First-principles data

gaseous Mn(EtCp)2, name: bis(ethylcyclopentadienyl)manganese / ωB97M-V//ωB97X-D3(BJ) / Mn 3d character of the added electron's orbital in the geometry-optimised anion 78 % / C 2p character of the added electron's orbital in the geometry-optimised anion 20 % / rms radius of the added electron's orbital at the anion equilibrium geometry 1.4 angstrom
gaseous Mn2(CO)10, name: dimanganese decacarbonyl / ωB97M-V//ωB97X-D3(BJ) / Mn 3d character of the added electron's orbital in the geometry-optimised anion 45 % / C 2p character of the added electron's orbital in the geometry-optimised anion 27 % / O 2p character of the added electron's orbital in the geometry-optimised anion 13 % / C 2s character of the added electron's orbital in the geometry-optimised anion 9 % / residual weight of the relaxed anion's extra-electron orbital after projecting out the occupied free-atom shells 6 % / rms radius of the added electron's orbital at the anion equilibrium geometry 2.3 angstrom
gaseous Mn(OH)(CO)3, name: tricarbonyl(hydroxo)manganese / ωB97M-V//ωB97X-D3(BJ) / Mn 3d character of the added electron's orbital in the geometry-optimised anion 63 % / C 2p character of the added electron's orbital in the geometry-optimised anion 15 % / O 2p character of the added electron's orbital in the geometry-optimised anion 9 % / C 2s character of the added electron's orbital in the geometry-optimised anion 8 % / residual weight of the relaxed anion's extra-electron orbital after projecting out the occupied free-atom shells 5 % / rms radius of the added electron's orbital at the anion equilibrium geometry 1.5 angstrom